Computed values

## BaPb2Ag3O6 (C2/m)
SOGGA results
volume per atom: 15 Å3/atom